1. Mg in GaN: VASP (PBE+U) log10(c$_p$) -4.39 cm³/s, radiative capture coefficient C$_n$ 1.06 10⁻¹³ cm³/s
2. cadmium defect in Ga$_{35}$In$_1$N$_{36}$: VASP (HSE06 on PBE+U geometries) log10(c$_p$) -7.06 cm³/s, radiative capture coefficient C$_n$ 0.514 10⁻¹³ cm³/s
3. cadmium defect in Al$_{10}$Ga$_{26}$N$_{36}$: VASP (HSE06 on PBE+U geometries) log10(c$_p$) -8.60 cm³/s, photoluminescence energy 2.69 eV, radiative capture coefficient C$_n$ 0.499 10⁻¹³ cm³/s